Calculated properties

Q: What does r²SCAN+D3(BJ) give for substitutional Sb on the Ru site (SbRu) in Ba₃ZrRu₂O₉ (space group #194) (1-in-4 replacement)?
A: The substitution energy is -1.18 eV.